Rb2WO4 (rubidium tungstate) (No. 12), small hole polaron
functional: r2SCAN meta-GGA
polaron stabilization energy: 0.66 eV
height of the level above the top of the valence band: 2.07 eV
energy cost of the lattice distortion: 1.41 eV

Ba6InN (C2/m)
functional: r2SCAN+rVV10
shortest Ba–N distance: 2.70 Å
shortest Ba–In distance: 3.92 Å